Calculated properties

According to DFT (LDA), Hf6ZrSnO16 in Amm2 (remark: doubtful: it includes the strain energy of another functional's geometry) has an energy of mixing ΔE_mix (reference states: Hf₃ZrO₈ and Hf₃SnO₈, both in space group I4̄2m) of 4.594 meV per atom.
At the DFT (PBE) level, a niobium(001) slab (21.5 Å film) shows a γ_surf of 2.3 J/m2. Experimentally, Nb (Im-3m) has a mean surface energy of 2.1 J/m² (high temperature, printed temperature unit doubtful).
According to DFT (LDA), In5AlN6 in P2/m (remark: doubtful: it includes the strain energy of another functional's geometry) has a formation enthalpy of -0.2 eV/atom.
At the DFT (PBEsol) level, a LaNi₂Ge₂(100) slab in I4/mmm (6.2 Å film) shows a γ_surf of 1.5 J/m2.